Calculated properties

ZnCdS$_{2}$ in No. 160, substitutional gold impurity at the zinc site (AuZn), sublattice concentration 1/7 by PBEsol (remark: doubtful: the moment doesn't fit the electron count, so bands are partly filled on this k-mesh) => net magnetic moment of the simulation cell (spin only) 0.822 μ_B, largest on-site spin moment 0.198 μ_B
Ti$_{3}$C$_{2}$Si in No. 194, neutral carbon vacancy (VC), cell size N$_{atoms}$ = 48 by PBEsol => electronic density of states near the Fermi level (within about 0.4 eV) 0.345 states/eV per atom
BaInBO3F2 in P-62c, neutral Ba vacancy, 48-atom cell, from the pure elements by PBEsol => formation energy 10.95 eV
L10 NiCu in P4/mmm, (101) surface, 10.0 Å film by LDA (remark: doubtful) => electronic density of states near the Fermi level (within about 0.2 eV) 1.223 states/eV per atom